DFT results

Bi1 Ge2 Sb3 Te8 in Pm, neutral antisite antimony on the germanium sublattice (SbGe) (site 1 of 2), pure-element reservoirs, 28-atom supercell / rev-vdW-DF2 / defect formation energy 0.35 eV
SnGeSi in P3m1, neutral Ge vacancy (next to 1 Ge and 3 Sn), 36-atom cell, from the pure elements / PBE / defect formation energy 1.08 eV
AgCuAs2Te2 in Pmn21, (100) surface, 4.4 Å film / PBE / ionization potential 4.82 eV
Cd1 Mg1 S1 Te1 in P3m1 / PBEsol / volume 28.5 Å³ per atom